Computed values

| Crystal | Case | Method | Remark | Mean cation–anion relative polar displacement along the plane normal in the bulk [Å] |
|---|---|---|---|---|
| wurtzite Ga0.67Sc0.33N(0001) capacitor with short-circuited Ta(110) electrodes | N = 8 cation planes, ordered supercell with zigzag chains of the less abundant cation, bcc Ta adapted to the film's in-plane lattice, single domain | r2SCAN+rVV10 | not checked against measurements | 0.58 |
| short-circuited capacitor of tetragonal P4mm PbTiO3(001) with Ru-terminated RuAl(001) electrodes | film 16 cation planes thick, bottom/top terminal layers TiO2/PbO, CsCl-type RuAl electrodes adopting the film's in-plane lattice parameter, abrupt, single-domain, polarization directed away from the upper interface | r2SCAN+rVV10 | not checked against measurements | 0.41 |